Simulation summary

Ba$_{2}$MgIrO$_{6}$ (#225) | GW (G0W0 from r2SCAN) | theoretical minimum direct energy gap: 1.54 eV | VBM quasiparticle weight Z: 0.69 | quasiparticle residue at the bottom of the conduction band: 0.71
C$_{15}$H$_{14}$BrMnN$_{2}$O$_{3}$S (#2) | hybrid DFT (HSE06) | theoretical minimum direct energy gap: 3.66 eV | theoretical energy gap including spin-orbit interaction: 3.64 eV
Cu$_{2}$O(PO$_{4}$) (#58) | hybrid DFT (HSE06) | theoretical minimum direct energy gap: 1.57 eV
K$_{2}$Mg$_{2}$InCl$_{7}$ (#139) | hybrid DFT (HSE06) | theoretical minimum direct energy gap: 5.07 eV | theoretical energy gap including spin-orbit interaction: 4.96 eV
LiBaSbSe$_{3}$ (#55) | hybrid DFT (HSE06) | theoretical minimum direct energy gap: 2.23 eV | theoretical energy gap including spin-orbit interaction: 2.11 eV | theoretical minimum direct band gap with spin-orbit coupling: 2.11 eV
C$_{16}$H$_{20}$Cl$_{2}$FeMnN$_{6}$O$_{2}$ (#2) | hybrid DFT (HSE06) | theoretical minimum direct energy gap: 4.71 eV
Li$_{2}$CeCuCl$_{8}$ (#2) | hybrid DFT (HSE06) | theoretical minimum direct energy gap: 2.51 eV
MgMnUO$_{6}$ (#102) | hybrid DFT (HSE06) | theoretical minimum direct energy gap: 2.97 eV | theoretical energy gap including spin-orbit interaction: 2.69 eV
K$_{2}$CdP$_{2}$O$_{6}$ (#12) | hybrid DFT (HSE06) | theoretical minimum direct energy gap: 5.56 eV | theoretical energy gap including spin-orbit interaction: 5.20 eV
HgCd$_{2}$Te$_{2}$Se (#36) | GW (G0W0 from r2SCAN) | theoretical minimum direct energy gap: 1.04 eV | VBM quasiparticle weight Z: 0.73 | quasiparticle residue at the bottom of the conduction band: 0.76 | theoretical energy gap including spin-orbit interaction: 0.85 eV | theoretical minimum direct band gap with spin-orbit coupling: 0.85 eV
C$_{12}$H$_{12}$CdN$_{12}$ (#2) | hybrid DFT (HSE06) | theoretical minimum direct energy gap: 5.75 eV | theoretical energy gap including spin-orbit interaction: 5.71 eV
Rb2CdPaSe4 (P2/m) | r2SCAN+rVV10 | theoretical minimum direct energy gap: 0.75 eV | theoretical energy gap including spin-orbit interaction: 0.59 eV
Sm2Te2S (Cmcm) | hybrid DFT (HSE06) (remark: 4f levels left out) | theoretical minimum direct energy gap: 1.19 eV | theoretical energy gap including spin-orbit interaction: 0.44 eV | theoretical minimum direct band gap with spin-orbit coupling: 1.13 eV
Na$_{8}$PbO$_{6}$ (#148) | hybrid DFT (HSE06) | theoretical minimum direct energy gap: 2.75 eV | theoretical energy gap including spin-orbit interaction: 2.73 eV | theoretical minimum direct band gap with spin-orbit coupling: 2.74 eV
V$_{3}$Br$_{7}$Cl (#156) | hybrid DFT (HSE06) | theoretical minimum direct energy gap: 0.89 eV
K2CdSbH (P21/m) | hybrid DFT (HSE06) | theoretical minimum direct energy gap: 1.56 eV | theoretical energy gap including spin-orbit interaction: 1.44 eV | theoretical minimum direct band gap with spin-orbit coupling: 1.46 eV